DFT results

DFT-r2SCAN predicts that the Ge dangling bond backed by Si_2Ge, with added O, in the interface region of SiO₂ on a strain-relaxed Si₀.₅Ge₀.₅(001) substrate (0.9 Å into the Si0.5Ge0.5 from interface 1) (remark: one site in one model; shallow levels aren't counted; a lower structure may be missing; the passivant also bonds to other atoms; its rebonding leaves an atom further out short of a bond) has a stable charge with the Fermi level at the VBM of Si0.5Ge0.5 of 0.00 e and a stable charge with the Fermi level at the CBM of Si0.5Ge0.5 of -1 e.